compound; space group; system; functional; remark; result
In2Ga6Se5S3; P3m1, no. 156; -0.8% uniaxial deformation along [11-20]; SevenNet-0+D3(BJ) (machine-learned potential); -; "energy relative to the unstrained cell 0.330 meV/atom; uniaxial stress, positive in tension -0.532 GPa"
ZrPtS4; P2/m, no. 10; -2% (100) biaxial strain; LDA; -; "energy relative to the unstrained cell 7.604 meV/atom; mean in-plane stress, positive in tension -3.343 GPa"
Cs2Au2Br3Cl3; Fmm2; -3.6% biaxial strain in the (100) plane, other dimensions held; PET-OMAD-S (machine-learned potential); doubtful: this method may have relaxed the cell to another structure than the given one; "energy relative to the unstrained cell 3.622 meV/atom; mean in-plane stress, positive in tension -1.591 GPa"
Cu2FeSiTe4; Fmm2, no. 42; +1.6% biaxial strain in (001), no Poisson relaxation; SevenNet-0 (machine-learned potential); -; "energy relative to the unstrained cell 4.647 meV/atom; mean in-plane stress, positive in tension 1.722 GPa"
WS3; Pm-3m; +4.5% biaxial strain in the (001) plane; r²SCAN; doubtful; energy relative to the unstrained cell 66.18 meV/atom
AgNi2Al; P3m1, no. 156; -3.6% biaxial strain in (10-10), no Poisson relaxation; EAM (force field); -; "energy relative to the unstrained cell 29.63 meV/atom; mean in-plane stress, positive in tension -9.771 GPa"
Ti4VCN4; R3m, no. 160; +0.5% uniaxial deformation along [0001]; MACE-MPA-0 (machine-learned potential); -; "energy relative to the unstrained cell 0.255 meV/atom; uniaxial stress, positive in tension 1.730 GPa"
Al4Te2SeS; P3m1, no. 156; -1.5% (0001) biaxial strain; PBE+D3; -; "energy relative to the unstrained cell 3.805 meV/atom; mean in-plane stress, positive in tension -1.512 GPa"
wurtzite AlN; P63mc; -0.5% biaxial strain in the (0001) plane; LDA; -; "energy relative to the unstrained cell 0.740 meV/atom; mean in-plane stress, positive in tension -2.392 GPa"
In2GaN3; P3m1, no. 156; -4.5% (0001) biaxial strain; PET-OMat-S (machine-learned potential); -; "energy relative to the unstrained cell 52.79 meV/atom; mean in-plane stress, positive in tension -13.65 GPa"
HfTi3N4; Cmmm, no. 65; +1% (001) biaxial strain; GFN1-xTB (tight binding); -; "energy relative to the unstrained cell 2.674 meV/atom; mean in-plane stress, positive in tension 3.922 GPa"
GeSi2N4; Imma, no. 74; -2.4% (001) biaxial strain; PBE; doubtful; energy relative to the unstrained cell 17.83 meV/atom
NaAg3Li4S4; P-43m, no. 215; -1% (001) biaxial strain; PBE; -; "energy relative to the unstrained cell 0.998 meV/atom; mean in-plane stress, positive in tension -0.779 GPa"
defect chalcopyrite cadmium indium selenide; -; +3.6% (100) biaxial strain; PBE; -; "energy relative to the unstrained cell 7.023 meV/atom; mean in-plane stress, positive in tension 1.082 GPa"
GeSi7; P-4m2; -2% biaxial strain in the (001) plane; Tersoff (force field); -; "energy relative to the unstrained cell 7.370 meV/atom; mean in-plane stress, positive in tension -2.934 GPa"
InGa2AlO6; Cm, no. 8; -1.6% (001) biaxial strain; MACE-MPA-0 (machine-learned potential); -; "energy relative to the unstrained cell 5.321 meV/atom; mean in-plane stress, positive in tension -4.639 GPa"
Zn2SeTe; R3m, no. 160; +0.5% (0001) biaxial strain; PBEsol; -; "energy relative to the unstrained cell 0.346 meV/atom; mean in-plane stress, positive in tension 0.552 GPa"
TaZrSi2; R-3m; +1% biaxial strain in the (0001) plane; WC; doubtful: it includes the strain energy of another functional's geometry; energy relative to the unstrained cell 0.971 meV/atom
Hf3ZrCN3; R3m, no. 160; -0.5% uniaxial deformation along [0001]; PET-OMat-S (machine-learned potential); -; "energy relative to the unstrained cell 0.301 meV/atom; uniaxial stress, positive in tension -1.594 GPa"
bct tin; I4/mmm, no. 139; uniaxially strained by -3.6% along [100], zero transverse strain; r²SCAN; doubtful; energy relative to the unstrained cell 7.721 meV/atom
Hf2Ti3NbN6; C2/m, no. 12; -1% (001) biaxial strain; PET-MAD-S 1.6 (machine-learned potential); -; "energy relative to the unstrained cell 3.521 meV/atom; mean in-plane stress, positive in tension -5.489 GPa"
alpha-tellurium dioxide; P41212, no. 92; uniaxially strained by -3.6% along [110], zero transverse strain; PET-OMAD-S (machine-learned potential); -; "energy relative to the unstrained cell 9.341 meV/atom; uniaxial stress, positive in tension -6.077 GPa"
SiGe; P3m1; +1.6% biaxial strain in the (0001) plane; Tersoff (force field); -; "energy relative to the unstrained cell 6.628 meV/atom; mean in-plane stress, positive in tension 3.046 GPa"
Ge9Si; R3m; -2% uniaxial strain along [11-20]; GFN1-xTB (tight binding); -; "energy relative to the unstrained cell 2.967 meV/atom; uniaxial stress, positive in tension -1.991 GPa"